{"formula": "InGaSe2", "sg": "P63mc", "case": "atomically thin sheet, 2-layer slab", "xc": "HSE06@PBE", "remark": "doubtful", "conduction band minimum below the vacuum level [eV]": 4.47}
{"formula": "YSc2InN4", "sg": "Pmm2", "case": "neutral N self-interstitial (N_i), 32-atom supercell", "xc": "PBE", "net magnetic moment of the simulation cell (spin only) [μB]": 1, "maximum spin magnetic moment on a single atom [μB]": 0.196}